Computed values

According to hybrid DFT (HSE06), a B–Co defect pair (B_Si–Co_i) in Si-I (charge 0, spin 1, about C3v symmetry, nucleus: Si with 4 Si at 2.35 to 2.37 Å, 4.63 Å from the atom with the most spin, mean of 3 alike) (remark: the isotropic part lacks core polarization) has an isotropic part of the ²⁹Si hyperfine tensor of -5.18 MHz and a ²⁹Si dipolar hyperfine coupling T (A∥ = a_iso + 2T) of -0.67 MHz.